Crystal, Symmetry, System, Functional, Remark, "Binding energy to the dislocation (positive if they attract, Fermi level 0.19 eV above the valence band) [eV]", "Binding energy to the dislocation (positive if they attract, Fermi level 0.8 eV above the valence band) [eV]"
Si (silicon), Fd-3m, "Bi_Si at the extrinsic Frank partial, Burgers vector 1/3⟨111⟩, line along ⟨110⟩, fault plane (111), core structure: 5/7 ring, with every atom fourfold, one defect per 15.4 Å of line", HSE06 on r2SCAN geometries, the same calculation in r2SCAN missed its lab check, 0.72, 0.80